First-principles data

Q: What does r²SCAN+D3(BJ) give for a 2D sheet of Au2SbF8 [C2/m, No. 12] (1L nanosheet)?
A: The computed band-gap energy is 0.00 eV.

Task: estimate the mTASK result for the (010) Mg2Pd3As2 surface [C2/m, No. 12] (9.2 Å thick).
Answer: electron work function 3.78 eV